HSE gives a dangling bond on an In atom bonded to two As and one O, close to the interface of In-terminated InAs(001) with HfO$_2$ (InAs side, 0.2 Å from interface 1, i.e. the upper (001) face of InAs with cation termination meeting HfO$_2$) (remark: one site in one model; shallow levels aren't counted) a defect charge q stable over the whole InAs bandgap of 1 e.